Calculated properties

[r2SCAN meta-GGA] cubic Mo3Si in Pm-3n, No. 223, Ar_i migration, highest saddle point along the three-dimensional migration path, Ar adjacent to 1 Si and 4 Mo: vibrational quantum of Ar for the lower of two modes orthogonal to the reaction coordinate (rigid host) = 40 meV, higher vibrational energy ħω of Ar perpendicular to the migration path (host atoms fixed) = 51 meV